optB86b-vdW on r²SCAN geometries run on N1 W1 [Pm-3m, no. 221], migration of the vanadium interstitial (remark: not checked against measurements; a lower path may be missing) finished: migration barrier (in all three dimensions) = 6.55 eV, solution energy at the highest saddle (against bulk V) = 4.89 eV
HSE06-D3(BJ)//r²SCAN+rVV10 run on β-Si3N4(0001) with 6.0 NH2 and 6.0 NH per nm², reaction N-H* + Zr(OMe)4 → N-Zr(OMe)3* + MeOH (first ligand exchange), 1.50 nm² cell (remark: r2SCAN+rVV10 missed its lab check on barriers) finished: activation barrier (from the adsorbed state) = 0.77 eV, transition-state energy (relative to the separated reactants) = -0.44 eV, reverse barrier (from the adsorbed products) = 0.33 eV
optB88-vdW on rev-vdW-DF2 geometries run on (111) face of bare rhodium, ordered monolayer of the phosphonic acid C6H2F5O3P (R-PO(OH)2 → RPO3H* + ½ H2, R = pentafluorophenyl), 2.68 molecules/nm², 1 per cell (remark: this kind of calculation missed its lab check; such changes were mostly too negative; noisy by about 0.05 eV) finished: change in work function on coating = -0.45 eV
DD-r²SCAN run on monoclinic ZrO₂ [P2₁/c, no. 14], Ir substitutional on Zr, spin-polarized, total moment 1 μB at charge state -2 and 0 μB at charge state -3 (remark: one charge is never the lowest (negative U); such barriers missed their lab check, and real ones can be far lower) finished: classical capture barrier from the configuration-coordinate curves (electron capture at charge -2) = 0.10 eV, Marcus capture barrier (electron capture at charge -2) = 0.12 eV
ωB97M-V//ωB97X-D3(BJ) run on the gas-phase dissociation SeMe(NiPr2) → SeMe + NiPr2 (remark: not checked against measurements) finished: bond dissociation energy at 0 K = 1.94 eV
LDA + Kubo-Greenwood on PBEsol geometries run on TiAl [P4/mmm], randomly placed interstitial N atoms, 5.9 per 100 lattice sites, atoms at rest, averaged over directions (remark: not checked against measurements) finished: residual resistivity = 50.2 μΩ cm, residual resistivity per defect concentration = 8.5 μΩ cm per % of sites
RPBE//r²SCAN+rVV10 run on VN(100) from a bare start, with 6.0 N per nm² substituted, each by 3 Cl, removal of one surface atom as VCl(g), simulation cell with a 0.67 nm² cross-section parallel to the surface (remark: not checked against measurements; a rebuilt layer, which a real surface needn't reach; an upper bound; its electronic state is in doubt) finished: removal energy (at the easiest site found, with any ligands taken from the surface) = 3.90 eV
r²SCAN on HSE06 geometries run on monoclinic HfO₂ [P2₁/c, no. 14], Ba substitutional on Hf complexed with a Nb substitutional on Hf, charge 0, spin 1/2, about C1 symmetry, nucleus: Nb with 7 O at 1.82 to 2.28 Å, part of the defect, 4.68 Å from the atom with the most spin (remark: not checked against measurements; this charge is never the stable one) finished: quadrupole coupling eQVzz/h of ⁹³Nb = 93.3 MHz
PBEsol on rescaled r²SCAN geometries run on Pd [Fm-3m], I trapped at a vacancy, I next to 12 Pd (remark: not checked against measurements; run without spin, though r2SCAN would give the crystal moments; the small cell strains the interstitial, raising its energy) finished: binding energy of interstitial I to the vacancy (positive if they attract, without zero-point energy) = 5.74 eV, binding energy of interstitial I to the vacancy (positive if they attract, with zero-point energy from r2SCAN) = 5.76 eV
binary-encounter-Bethe (BEB) theory on G0W0 levels//ωB97X-D3(BJ) run on gaseous GaH(PH3), name: hydrido(phosphine)gallium (remark: this method missed its lab check) finished: peak total electron-impact ionization cross section = 9.74 Å²
r2SCAN meta-GGA run on TiB2 [P6/mmm], dissolved Mn, rich limits set by the pure elements or spontaneous vacancies, ignoring other compounds (remark: not checked against measurements; may not be converged with the cell's size; this route is in doubt) finished: equilibrium activation energy of diffusion as an interstitial, from its most stable site (Ti-rich) = 6.21 eV, equilibrium activation energy of diffusion as an interstitial, from its most stable site (B-rich) = 9.57 eV
DD-r²SCAN run on zincblende GaAs [F-43m, no. 216], F substitutional on As, spin-polarized, total moment 0 μB at charge state +2 and 1 μB at charge state +1 (remark: one charge is never the lowest (negative U)) finished: transition level above valence band (+2/+1) = 0.71 eV, transition level below conduction band (+2/+1) = 0.63 eV
r²SCAN on HSE06 geometries run on zincblende GaP, Hf substitutional on Ga, charge -1, spin 1, about C3v symmetry, nucleus: P with 4 Ga at 2.35 to 2.36 Å, 5.98 Å from the atom with the most spin, mean of 6 alike finished: net spin on the atom (in its Voronoi cell) = 0.011 electrons
HSE06+rVV10 on r²SCAN+rVV10 geometries run on single V atom on freestanding 1T-TiS₂ monolayer with one S vacancy in the top S layer (remark: the same calculation in r2SCAN+rVV10 missed its lab check) finished: energy relative to the free atom (at the transition state for passing through) = -2.25 eV, energy relative to an adatom on the pristine sheet (at the transition state for passing through) = 1.82 eV
DFT (PBEsol) run on 2H-WS2 [P63/mmc], N on S's site next to a vacancy of S, 2H polytype, at the measured lattice, charge +1, C3v symmetry, local vibrational mode: the highest of 2, 2-fold degenerate finished: harmonic wavenumber = 730 cm-1
r²SCAN+rVV10 run on otherwise H-terminated Ge(001)-2×1, band of the antisymmetric B-H stretch of BH2 bonded to two Ge (one mode per cell) at the reacting site after the step B2H6(g) → BH3* + BH3(g) (at the two atoms of one dimer (bare Ge and bare Ge)), cell covering 2.6 square nanometres (remark: the product may have lower forms) finished: mean length of the stretching bonds = 1.196 Å, Cartesian force constant between the bond's two atoms (along the bond) = 21.5 eV/Å²
PBE0-D3(BJ)//ωB97X-D3(BJ) run on gas-phase proton-transfer reaction WO₂Cl₂ + CH₃CH₂OH → WO₂(CH₃CH₂O)Cl + HCl (remark: the same calculation in ωB97M-V missed its lab check on transition metals' reaction enthalpies) finished: reaction enthalpy at 298 K = -2.3 kJ/mol
RPBE run on lattice diffusion of F in Ir (remark: the same calculation in r2SCAN missed its lab check) finished: migration barrier of the pair of substitutional F and a vacancy on Ir sites = 2.50 eV, migration barrier of the interstitial F = 1.27 eV
r²SCAN+rVV10 run on amorphous SiOCN with 11% H (modelled as Si40O40N18C10H14), reaction Si-C + HCl → Si-Cl + H-C of one molecule with one Si-C bond, at one 1.98 Å bond picked for a low transition state, with the attacked Si bonded to 3 O and 1 C, and the leaving C to 2 H and 2 Si at angles of 101°, 102° and 140° to the bond (remark: the glass is a bond-switching model; includes a lasting rearrangement of the glass) finished: zero-point correction to the energy of the molecule beside the bond before it reacts (relative to the free gas and the empty glass) = 0.05 eV, zero-point correction to the reaction energy (from the free gas and the empty glass) = 0.16 eV
optB88-vdW on rev-vdW-DF2 geometries run on (110) face of bare tantalum, ordered monolayer of the alkyne C20H38 (R-C≡CH → RCC* + ½ H2, R = octadecyl), 3.72 molecules/nm², 2 per cell (remark: not checked against measurements) finished: reaction energy per molecule (from the uncoated surface and the gas, negative if favourable) = -5.83 eV
ωB97M-V//ωB97X-D3(BJ) run on gas-phase proton-transfer reaction SiHFI₂ + HF → SiF₂I₂ + H₂ (remark: this method missed its lab check on activation energies) finished: activation enthalpy at 298 K (from separated reactants, singlet path) = 126.7 kJ/mol
r²SCAN+rVV10 run on a shorted capacitor of polar (Pca21) HfO2 (001) between RuAl(110) electrodes, 8 cation planes thick, CsCl-type RuAl strained to fit the film, abrupt single-domain model, polarization counted from cubic fluorite, polarized from bottom to top, with one O moved from the film's outermost layer into the electrode at the top interface, one per 79 Å², neutral cell, planes counted from the interface that the polarization points away from (remark: not checked against measurements) finished: mean cation Bader charge in cation plane 7 = 2.64 e, mean cation Bader charge in cation plane 8 = 2.28 e
r2SCAN meta-GGA run on wurtzite ZnO [P63mc], Al on Zn's site next to Cu on Zn's site, charge 0, C1 symmetry, local vibrational mode: the 7th highest of 7, in a phonon gap (remark: the structure may be metastable in r2SCAN) finished: share of the mode's kinetic energy (on the defect's Al) = 0.30, share of the mode's kinetic energy (on an O 1.80 Å from the defect's Al, the higher in share of 2 such) = 0.16, share of the mode's kinetic energy (on an O 1.80 Å from the defect's Al, the lower in share of 2 such) = 0.09, share of the mode's kinetic energy (on an O 1.79 Å from the defect's Al) = 0.08, share of the mode's kinetic energy (on a nearby Zn) = 0.05, share of the mode's kinetic energy (on an O 1.75 Å from the defect's Al) = 0.02
r²SCAN+rVV10 run on shorted FeCAP made of (001)-oriented Pca21 Hf₀.₅Zr₀.₅O₂ and W(110) electrodes, 8 cation planes thick, ordered alloy, bcc W strained to fit the film, abrupt single-domain model, polarization counted from cubic fluorite, with La in place of all the outermost cations and 1/2 O removed for each outermost cation at its top interface, at the bottom electrode (remark: this method missed its lab check; includes any change in the interface's bonding) finished: change in the electron barrier on polarization switching (pointing away from the electrode minus toward it) = -0.50 eV, effective screening length = -0.042 Å
r2SCAN meta-GGA run on diamond (C), substitutional Ru, charge state +1, 1 unpaired electron (remark: rough, as its electronic state depends on the k-points; sensitive to a small gap between the defect's levels) finished: on-site force constant of Ru (softest direction) = 41.3 eV/Å², on-site force constant of Ru (intermediate direction) = 42.6 eV/Å², on-site force constant of Ru (stiffest direction) = 47.2 eV/Å²
LAK on r²SCAN geometries run on amorphous In-Ga-Zn oxide (In:Ga:Zn = 3:2:1), O atom (bonded to 1 In and 2 Ga; 3.17 Å from the defect) at interstitial H (charge -1; as H on metal; nearest metals Zn at 1.8 Å, In at 1.8 Å, In at 2.7 Å, Zn at 3.3 Å and Zn at 3.3 Å) (remark: such values missed their lab check; a learned potential made the glass; usually not the lowest form at this charge) finished: quadrupole coupling C_Q of ¹⁷O = 5.11 MHz
PBEsol (partly with r²SCAN force constants) + T-matrix run on zincblende BN, H substitutional on N, relaxed off-site H, interstitial–vacancy-like configuration, defect charge -2 (remark: not checked against measurements; the defect's scattering is probably a little low; a charged defect's resonance can depend on the cell's size; from a small supercell, whose images affect the defect strongly; rough, as a distortion around the defect is nearly unstable) finished: lowest resonant phonon-scattering frequency (sharp or broad, from the scattering phase shifts) = 12 THz
DFT (PBEsol) run on W [Im-3m, no. 229], periodically ordered alloy containing 1 Rh_W per 16 W lattice sites, W₁₅Rh cell in Pm-3m, no net charge finished: mean lattice constant a (of the host's cell) = 3.147 Å
DD-r²SCAN run on β-Ga2O3 [C2/m], Ca on Ga's site next to interstitial H, in its lowest form at each charge (remark: not checked against measurements) finished: relaxation volume (charge +1, Fermi level at the valence band top) = 14.1 Å³, relaxation volume (charge +1, Fermi level at the conduction band bottom) = 21.3 Å³
r2SCAN meta-GGA run on cubic In₂O₃, Zn substitutional on In, In site with 6 O ligands, mean bond length 2.19 Å, net spin moment 1 μB when the charge is 0 and 0 μB when it is -1, metastable geometry at charge 0 (remark: the same atoms are lower as another defect; the host also self-traps holes; from an extrapolated curve; such barriers missed their lab check, and real ones can be far lower) finished: classical capture barrier from the configuration-coordinate curves (hole capture at charge -1) = 0.01 eV, Marcus capture barrier (hole capture at charge -1) = 0.00 eV
TASK on r²SCAN+rVV10 geometries run on 2H-MoTe2 (P63/mmc) with S on 2.08% of the Te sites (5.4×10²⁰ cm⁻³), bulk layered crystal, periodic array of neutral dopants, at the undoped r2SCAN+rVV10 lattice, no spin-orbit coupling (remark: the same calculation in HSE06 missed its lab check) finished: computed change in the band gap on doping (between the host-like band edges) = -0.020 eV
HSE06 hybrid DFT run on Hf1 O4 Si1 [I4₁/amd, no. 141], vanadium substitutional on Hf, charge -1, spin 1, about Cs symmetry, nucleus: O with 1 Si at 1.59 Å and 1 Hf at 2.00 Å, 2.7 Å from the atom with the most spin finished: net p spin on the atom (in its PAW sphere) = 0.013 electrons